Simulation summary

tetragonal PZT 50/50 (Pb2ZrTiO6) (P4mm, No. 99) by PBEsol => lattice constant a 3.994 Å, lattice constant c 8.413 Å
orthorhombic RuIrNiCu (Pmm2, No. 25), (110) facet, slab thickness = 6.5 Å by PBE => surface energy 2.0 J/m2